Simulation summary

Crystal  System  Functional  Remark  Result
amorphous SiO2 with 4.1 OH per 100 Å² of surface  reaction O-H* + MoCl5 → O-MoCl4* + HCl at a full inhibitor layer of octylphosphonic acid (bound by OctPO3H2 + OH* → PC8H18O3* + H2O; 4.1 per nm²), less one molecule per cell,, supercell area 1.45 nm², p_gas = 10 Pa  transition-state theory on HSE06-D3(BJ)//r2SCAN+rVV10  not checked against measurements; an unconfirmed saddle; one patch of a glass that a learned potential made; the reference layer relaxed to a lower form; the separated products may be too high; the slab has a lower form; with estimated vibrations  base-10 logarithm of the per-site net rate in s⁻¹ at 250 °C, assuming no competing reactions -5.5; base-10 logarithm of the per-site net rate in s⁻¹ at 400 °C, assuming no competing reactions -4.5; base-10 logarithm of the per-site net rate in s⁻¹ at 550 °C, assuming no competing reactions -3.8
clean (110) surface of tungsten  reaction WF6 → WF5* + F*, supercell area 1.13 nm², p_gas = 10 Pa  transition-state theory on r2SCAN+rVV10  this method missed its lab check on sticking probabilities; a lower, reacted state exists  Arrhenius activation energy for reaction from the adsorbed state (250 °C) 0.09 eV; log10 of the pre-exponential factor for the reaction from the adsorbed state in s⁻¹ at 250 °C 12.3; log10 of the forward rate constant from the adsorbed state (s⁻¹) at 250 °C 11.4; log10 of the rate constant of the reverse reaction in s⁻¹ at 250 °C -3.3; log10 of the reactive sticking probability at 250 °C 0.0
bare Pt(111)  reaction C4H7O* → C3H7* + CO* at a full inhibitor layer of butanal (bound by butanal → C4H7O* + ½ H2; 5.4 per nm²), 1.67 nm² cell  rev-vdW-DF2//r2SCAN+rVV10  r2SCAN+rVV10 missed its lab check on layers' densities and losses; other bonds change too; the products may lie far above their lowest places; the reference surface relaxed to a lower form  ΔE_rxn (adsorbed products) 0.13 eV
hydroxylated m-HfO2(-111) (2.3 terminal OH/nm², 2.3 bridging OH/nm²)  MoCl5 adsorbed on a full inhibitor layer of aniline (bound by aniline + OH* → C6H6N* + H2O; 4.6 per nm²), supercell area 1.31 nm², p_gas = 10 Pa  transition-state theory on r2SCAN+rVV10  not checked against measurements; with estimated vibrations  log10 of the equilibrium fractional coverage by the intact molecule at 400 °C, ignoring reactions -8.5
TiN (100), bare  tricarbonyl(trimethylenemethane)ruthenium adsorbed on a full inhibitor layer of phenylphosphonic acid (bound by PhPO3H2 → PC6H6O3* + ½ H2; 4.5 per nm²), surface cell area 1.78 nm²  r2SCAN+rVV10  not checked against measurements; its electronic state is in doubt  molecular E_ads, negative for exothermic adsorption -0.41 eV
hydroxylated monoclinic ZrO2(-111), with 4.5 bridging OH per nm², carrying the product of O-H* + Mo(NMe2)4 → O-Mo(NMe2)3* + HNMe2  reaction Mo(NMe2)3* + H2 → MoH(NMe2)2* + HNMe2 (with further changes of bonds), surface cell area 1.33 nm²  r2SCAN+rVV10  not checked against measurements; a structure isn't fully relaxed; other bonds change too; the precursor's own reaction is doubtful  by-product desorption energy 0.70 eV
clean (0001) surface of ruthenium  reaction [C4H9S]* + HfCp2Me2 → Me* + [C4H9S]Hf(C5H5)2Me (HfCp2Me2 = bis(cyclopentadienyl)dimethylhafnium) at a full inhibitor layer of butanethiol (bound by BuSH → C4H9S* + ½ H2; 5.7 per nm²), less one molecule per cell,, supercell area 1.57 nm², p_gas = 10 Pa  transition-state theory on r2SCAN+rVV10  not checked against measurements; a higher saddle may lie on the way; from a constrained structure, not a true saddle; with estimated vibrations  log10 of the pre-exponential factor for the reaction from the adsorbed state in s⁻¹ at 250 °C 10.6; log10 of the forward rate constant from the adsorbed state (s⁻¹) at 250 °C -15.5
clean (111) surface of copper  reaction [C6H6N]* + SiH(NMe2)3 → NMe2* + [C6H6N]SiH(NMe2)2 (SiH(NMe2)3 = tris(dimethylamino)silane) at a full inhibitor layer of aniline (bound by aniline → C6H6N* + ½ H2; 5.4 per nm²), surface cell area 1.48 nm²  optB88-vdW//r2SCAN+rVV10  not checked against measurements; a surface atom is drawn up, over an unknown barrier  adsorbed-product state energy with respect to the isolated reactants 0.56 eV; ΔEr for non-interacting reactants going to non-interacting products 1.55 eV